Calculated properties

With DFT (LDA), we obtain for trigonal SnHf2S5Te (P3m1) (remark: doubtful: it includes the strain energy of another functional's geometry) a formation energy of -1.15 eV/atom. Calculations on monoclinic Ni4Pt5 (C2/m) with mBEEF (remark: doubtful: it includes the strain energy of another functional's geometry) yield a formation energy of -0.13 eV/atom. With DFT-PBEsol, we obtain for monoclinic SnCdCu2S2Se2 (Pc) a formation energy of -0.39 eV/atom. With DFT-r2SCAN, we obtain for rhombohedral Ga4CdSb4S (R3m) a formation energy of -0.33 eV/atom. Calculations on B13N2 (R-3m) with RPA@r²SCAN yield a formation energy of -0.20 eV/atom. With r²SCAN+SOC, we obtain for monoclinic Ga2CuAgTe3Se (Pc) (remark: doubtful: it includes the strain energy of another functional's geometry) a formation energy of -0.34 eV/atom. Calculations on tetragonal AlAg5Mn (P4/mmm) with TM (remark: doubtful: it includes the strain energy of another functional's geometry) yield a formation energy of 0.20 eV/atom. Calculations on cubic CaSiS3 (Pm-3m) with DFT-r2SCAN yield a formation energy of -0.90 eV/atom. With DFT-r2SCAN, we obtain for tetragonal SiGeO4 (I-4) a formation energy of -2.40 eV/atom. With DFT-PBEsol, we obtain for cubic SnNb15 (Pm-3m) a formation energy of -0.04 eV/atom. With DFT (LDA), we obtain for tetragonal Cu2Ge (P4/nmm) a formation energy of 0.02 eV/atom. Calculations on rhombohedral Pd3Si4 (R-3m) with DFT-PBEsol yield a formation energy of -0.40 eV/atom. Calculations on anti-Ruddlesden-Popper Sr4Sb2O (I4/mmm) with MACE-MPA-0 (machine-learned potential) yield a formation energy of -1.62 eV/atom. Calculations on Tl2SnSeTe (P21/m) with PET-OMat-S (machine-learned potential) yield a formation energy of -0.36 eV/atom. Calculations on NbRh8 (I4/mmm) with PET-OMat-S (machine-learned potential) yield a formation energy of -0.20 eV/atom. With DFT-PBEsol, we obtain for monoclinic WMo3Ni4Se16 (C2) a formation energy of -0.29 eV/atom. Calculations on monoclinic Ta3Sr2O8 (C2/m) with DFT-PBEsol yield a formation energy of -2.81 eV/atom. Calculations on rhombohedral RhScH6 (R-3m) with DFT-HSE06 (remark: doubtful: it includes the strain energy of another functional's geometry) yield a formation energy of -0.34 eV/atom. With DFT-r2SCAN, we obtain for monoclinic In2TlRbCl4 (P2/m) a formation energy of -1.29 eV/atom. Calculations on monoclinic Ir2Sb5O12 (C2/m) with SevenNet-0 (machine-learned potential) yield a formation energy of -1.08 eV/atom. Calculations on trigonal CaCsSbCl6 (P312) with revTPSS yield a formation energy of -1.71 eV/atom. Calculations on monoclinic Hg4Pd2Y3 (C2/m) with PET-OMAD-S (machine-learned potential) yield a formation energy of -0.65 eV/atom. With rVV10, we obtain for tetragonal Sn3ZnO4 (I4mm) a formation energy of -1.36 eV/atom. Calculations on tetragonal In4SbSe3 (I4/mmm) with DFT-PBEsol yield a formation energy of -0.36 eV/atom.